Within r2SCAN+D3, Bi2 Cu1 K1 S4 in Cmc2₁ is found to have a mass density of 5.60 g/cc and a formation energy with respect to competing phases of 5 meV atom⁻¹.
Pd2HfIn in Fm-3m was studied in r2SCAN, where its mass density equals 11.99 g/cc, its formation energy with respect to competing phases equals -26 meV atom⁻¹, its crystal binding energy relative to isolated atoms equals 4.97 eV per atom and its DOS(E_F) equals 0.55 per eV per atom.
Within r2SCAN, BaTa2O6 in P63/mcm is found to have a mass density of 7.02 g/cc, a formation energy with respect to competing phases of 15 meV atom⁻¹ and a crystal binding energy relative to isolated atoms of 7.16 eV per atom. When BaTa2O6 (hexagonal, P6/mmm) is measured, the density is 7.65 g/cm³ (experimental density).
ThCoAl in P-62m was studied in PBE, where its mass density equals 9.25 g/cc, its crystal binding energy relative to isolated atoms equals 5.43 eV per atom and its DOS(E_F) equals 0.72 per eV per atom.
Within r2SCAN, SrHgTl in P63mc is found to have a mass density of 9.14 g/cc, a formation energy with respect to competing phases of 12 meV atom⁻¹, a crystal binding energy relative to isolated atoms of 1.94 eV per atom and a DOS(E_F) of 0.39 per eV per atom.
Within r2SCAN, Co2 K1 O4 in C2/m is found to have a mass density of 4.34 g/cc, a crystal binding energy relative to isolated atoms of 4.53 eV per atom and a DOS(E_F) of 0.26 per eV per atom.
Within r2SCAN, aluminum oxide bromide in Pmmn is found to have a mass density of 3.99 g/cc, a formation energy with respect to competing phases of 49 meV atom⁻¹ and a crystal binding energy relative to isolated atoms of 4.93 eV per atom.
Within r2SCAN+rVV10, α-ZrNI in Pmmn is found to have a mass density of 5.30 g/cc, a formation energy with respect to competing phases of -130 meV atom⁻¹ and a crystal binding energy relative to isolated atoms of 5.74 eV per atom. When ZrNI (Pmmn) is measured, the density is 5.31 g/cm³ (FeOCl type, X-ray density, X-ray powder diffraction).